diamond cubic Si (space group Fd-3m), Al on Si's site next to Zn on Si's site, in its lowest form at each charge by r2SCAN meta-GGA => lowest principal value of the elastic dipole (positive if it expands the crystal) (charge 0) -3.2 eV, middle principal value of the elastic dipole (positive if it expands the crystal) (charge 0) 5.0 eV, highest principal value of the elastic dipole (positive if it expands the crystal) (charge 0) 11.6 eV
fluorine-terminated m-HfO<sub>2</sub>(001) with a bridging F density of 7.6 nm⁻², surface Hf atom (bonded to 4 O and 2 F, and to N of the adsorbate; 1.0 Å below the adsorbate-free surface's top heavy atom) beside intact adsorbed aniline, areal coverage of 0.95 per square nanometer by PBEsol ΔSCF on r2SCAN+rVV10 geometries (remark: its lab check passed, but had no case like this; one of several forms of this termination; the surface is metastable, as it has a lower form; less sure for a transition metal in a compound) => core-level Hf 4f7/2 binding-energy shift (relative to the substrate's own line) -0.03 eV
the reaction HfH(NH2)Cl* → Hf(NH2)Cl* + H* on Hf/N-terminated HfN(100) by harmonic transition-state theory on RPBE//rev-vdW-DF2 => log10 of the forward rate constant in s⁻¹ (200 °C) 6.1, log10 of the forward rate constant in s⁻¹ (300 °C) 7.4, log10 of the forward rate constant in s⁻¹ (400 °C) 8.3, log10 of the backward rate constant in s⁻¹ (300 °C, per site at unit coverages) 9.1
SiO<sub>2</sub> on (001) silicon (model 3), Si dangling bond (backed by three Si, a centre of the Pb family) near the interface, 0.9 Å into the Si from interface 1, total charge 0, reaction: Si-H + HF → Si-F + H2 by RPBE (remark: one path at one site in one model; not checked against measurements) => energy of the initial state relative to the neutral passivated site alone and HF in the gas 0.15 eV, energy of the transition state relative to the neutral passivated site alone and HF in the gas 1.56 eV, reaction energy from separated reactants to separated products -0.76 eV